Simulation summary

triclinic Pb₂HgWO₆ (P1̄, triclinic) was studied in r²SCAN, where its V/N equals 18.9 Å³/atom.

Within r²SCAN, orthorhombic K₂Be₃Se₄ (Ibam, orthorhombic) is found to have a V/N of 21.8 Å³/atom.